{"compound": "clean Ta(110) single-crystal surface", "system": "ordered monolayer of the carboxylic acid C12H24O3 (R-COOH → RCOO* + ½ H2, R = 11-hydroxyundecyl), 2-molecule cell, 3.72 molecules/nm²", "method": "r2SCAN+rVV10 on rev-vdW-DF2 geometries", "remark": "not checked against measurements; a carboxylate has bent over, and binds through its carbon too", "reaction energy per molecule (from the uncoated surface and the gas, negative if favourable) [eV]": -4.85}